DFT-HSE06 run on Tl₃CeBi₂Se₆ (thallium cerium bismuth selenide) in C2/m, #12 finished: computed least direct gap = 1.61 eV
DFT-HSE06 run on Mg3Si2As4 in C2/c finished: computed least direct gap = 1.38 eV, computed band gap with spin-orbit coupling = 1.17 eV
DFT-HSE06 run on polar LiOsO₃ finished: computed least direct gap = 2.00 eV
DFT-HSE06 run on Ba₂NiMnClF₇ in P2₁/m, #11 finished: computed least direct gap = 4.71 eV
DFT-HSE06 run on C2H2F5N3S in P21/c finished: computed least direct gap = 5.98 eV, computed band gap with spin-orbit coupling = 5.98 eV
DFT-HSE06 run on C₁₄H₁₉NO₃ in P2₁, #4 finished: computed least direct gap = 5.62 eV, computed band gap with spin-orbit coupling = 5.60 eV
DFT-HSE06 run on Rb₂AgLuCl₆ (rubidium silver lutetium chloride) in Fm3̄m, #225 finished: computed least direct gap = 5.68 eV, computed band gap with spin-orbit coupling = 5.07 eV
DFT-r2SCAN run on CaAl2O(BO3)2 in R32 finished: computed least direct gap = 5.40 eV
DFT-HSE06 run on CsPtIO6 in P312 finished: computed least direct gap = 3.82 eV, computed band gap with spin-orbit coupling = 3.59 eV, computed least direct gap with spin-orbit coupling = 3.59 eV
DFT-HSE06 run on MgPu₂Cl₆ (magnesium plutonium chloride) in C2/m, #12 finished: computed least direct gap = 1.25 eV
r2SCAN+rVV10 run on K2TlPaS4 in P2/m finished: computed least direct gap = 1.33 eV, computed band gap with spin-orbit coupling = 0.90 eV
GW (G0W0 from r2SCAN) run on MgHg2S3 in Imm2 finished: computed least direct gap = 1.73 eV, quasiparticle weight at valence top = 0.74, quasiparticle weight at conduction bottom = 0.78, computed band gap with spin-orbit coupling = 1.71 eV, computed least direct gap with spin-orbit coupling = 1.71 eV
r2SCAN+rVV10 run on Rb₄AgI₂Br in P2/m, #10 finished: computed least direct gap = 2.32 eV, computed band gap with spin-orbit coupling = 2.32 eV
DFT-HSE06 run on Ca₂MnTaO₆ (calcium manganese tantalum oxide) in P1̄, #2 finished: computed least direct gap = 3.09 eV, computed band gap with spin-orbit coupling = 3.09 eV
DFT-HSE06 run on LiFeMoO₄Cl in P2₁/m, #11 finished: computed least direct gap = 2.85 eV
DFT-HSE06 run on PaS₂Br₂ in C2/m, #12 finished: computed least direct gap = 1.86 eV